Computed values

isolated Ta adatom on Rh(111) under 3% biaxial tensile strain
functional: GGA-PBEsol
remark: the same calculation in r2SCAN+rVV10 missed its lab check on metal adatoms
atomic adsorption energy with respect to the isolated atom (negative means binding): -9.017 eV